Simulation summary

* Sn<sub>2</sub>Cu (I4/mcm, no. 140): DFT-r2SCAN N(E) within ~0.4 eV of E<sub>F</sub> 0.380 states/eV per atom, highest phonon frequency at q = 0 for the cell used in the calculation 133.9 cm⁻¹
* Ti<sub>3</sub>GaN<sub>2</sub> (P6<sub>3</sub>/mmc, no. 194): TM N(E) within ~0.4 eV of E<sub>F</sub> 0.481 states/eV per atom
* Ba<sub>2</sub>Sr<sub>2</sub>ZnAu (P-4m2, no. 115): r2SCAN+D4+SOC N(E) within ~0.4 eV of E<sub>F</sub> 1.115 states/eV per atom
* BaEu<sub>5</sub>Ca<sub>2</sub>Mg<sub>4</sub> (I4/mmm, no. 139): DFT-PBEsol N(E) within ~0.4 eV of E<sub>F</sub> 2.754 states/eV per atom, spin polarisation of the electronic states near the Fermi level 66.15 %, Hill-averaged shear modulus G<sub>H</sub> 10.82 GPa, aggregate Young's modulus Y (VRH) 27.41 GPa, highest phonon frequency at q = 0 for the cell used in the calculation 178.6 cm⁻¹, maximum local spin moment 7.004 μ_B